DFT results

Crystal	Space group	System	Theory	Atomic volume [Å^3/atom]
MgCdSSe	Pmm2	at 1 GPa	PET-OMAD-S (machine-learned potential)	24.8